Calculated properties

With DFT (LDA), we obtain for In2Sb2Se3Te3 (R3m) a formation energy of -0.3 eV/atom.
With DFT-PBEsol, we obtain for trigonal C5 Si4 V1 (P3m1) a formation energy of -0.1 eV/atom.